Computed values

| formula | symmetry | case | method | remark | result |
|---|---|---|---|---|---|
| ScLuTi2O6 | P-3m1 | - | WC | - | magnetic moment 0.1 μB/atom |
| MgZnCl4 | P2/m | - | HSE06@PBE | - | theoretical smallest direct gap 5.853 eV |
| Pb2ZrSnO6 | Fm-3m | - | vdW-DF-C09 | - | electron effective mass 0.27 m_e |
| InGaSSe | - | ultrathin sheet | HSE06 hybrid DFT | - | theoretical smallest direct gap 2.460 eV |
| Sc2InAlN4 | P2/m | uniaxially strained by +2.25% along [001] | HSE06 hybrid DFT | - | theoretical smallest direct gap 2.655 eV |
| orthorhombic CsPbBr3 | - | uniaxially strained by +2% along [100] | GGA-PBE | doubtful: the result may have an error that comes from the set-up or the analysis | electron effective mass 0.68 m_e |
| CSi3 | P3m1 | - | GFN1-xTB (tight binding) | - | volume 16 Å³/atom |
| ordered MoS0.25Se1.75 | P3m1 | -1.5% equibiaxial strain in (0001) | GFN1-xTB (tight binding) | doubtful: it relaxed to a cell whose proportions differ from the given one's by over 8% | volume 19 Å³/atom |
| NbSSe | - | ultrathin sheet | GGA-PBE | without LO-TO splitting | highest zone-center phonon 358 cm-1 |
| GaAlS3 | C2/m | lattice parameters set to GaAlSe3 values | GGA-PBE | - | theoretical smallest direct gap 0.374 eV |
| ordered In0.5Ga0.5N | P3m1 | - | PBE+D3 | - | volume 14 Å³/atom |
| WTi2ReS8 | P-6m2 | - | DFT-LDA | doubtful: the average over energy may be far from the value at the Fermi level itself, and can even change the other way | density of states within about 0.4 eV of the Fermi level 0.388 states/eV per atom |
| In3PAsSb | Imm2 | +0.75% equibiaxial strain in (100) | r2SCAN meta-GGA | - | theoretical band gap 0.0 eV |
| Ag2Ga2SeTe3 | Fmm2 | - | GGA-PBEsol | - | formation energy -0.1 eV/atom |
| SrAl2B2O7 | R32 | - | PW91 | - | formation energy -3.0 eV/atom |
| TiNbRu4PtAl3 | Amm2 | - | PET-OMat-S (machine-learned potential) | without LO-TO splitting | highest zone-center phonon 334 cm-1 |
| Ti3W3Al2C4 | P-3m1 | - | LAK | - | density of states within about 0.4 eV of the Fermi level 0.319 states/eV per atom |
| Fe6GaSn | P-6m2 | - | GGA-PBEsol | - | density of states within about 0.2 eV of the Fermi level 0.596 states/eV per atom; spin polarisation near the Fermi level -26.12 %; largest spin moment on one atom 2.244 μB |
| NiSb | F-43m | - | DFT-LDA | - | theoretical band gap 0.0 eV |
| Al3PAs2 | P3m1 | - | DFT-LDA | - | volume 22 Å³/atom |
| Ni2FeCo | Pmm2 | - | GGA-PBE | - | formation energy 0.0 eV/atom |
| calcite-type AlBO3 | R-3c | - | MACE-MPA-0 (machine-learned potential) | without LO-TO splitting | highest zone-center phonon 1204 cm-1 |
| V2TiC3 | P-3m1 | lattice parameters set to Ta2TiC3 values | WC | - | density of states within about 0.2 eV of the Fermi level 0.509 states/eV per atom |
| Sn2GePb7 | Imm2 | - | TPSS | - | theoretical band gap 0.0 eV |